At the r²SCAN level, MnCo3Al4 (R-3m) shows a bulk modulus of 156 GPa. According to r²SCAN, Zr3SnC2 (P63/mmc) has an energy of formation of -1.0 eV/atom. According to r²SCAN, terbium iron boride (TbFeB₄) (Pbam) has an energy of formation of -0.6 eV/atom. At the r2SCAN, against HSE06's band edges level, interstitial Cl in tetragonal Lu₂Ge₂O₇ shows a defect's donor level, below the conduction-band bottom of 3.10 eV, a defect's acceptor level, above the valence-band top of 2.54 eV and a defect's deepest level, from the nearer band edge of 2.54 eV.